When Ti3MoSi3Ge [Pm] (-1% biaxial strain in the (001) plane) is calculated with PBE, the theoretical band gap is 0.00 eV.
When PtCoSi [F-43m] is calculated with PET-OMat-S (machine-learned potential) (remark: without LO-TO splitting), the highest zone-center phonon is 367 cm-1.